First-principles data

| compound | system | theory | remark | core-level Sc 2p binding-energy shift (relative to the same site in the perfect crystal) [eV] | core-level Sc 2p binding-energy shift (relative to the mean over Sc's sites in the perfect crystal) [eV] |
|---|---|---|---|---|---|
| bixbyite Sc₂O₃ | (V_O–Hᵢ) defect complex, charge -1, atom: Sc with 1 H at 1.99 Å and 5 O at 2.08 to 2.26 Å, 2.0 Å from the defect | PBEsol ΔSCF on r2SCAN geometries | such values missed their lab check, which had only other elements | -1.45 | -1.47 |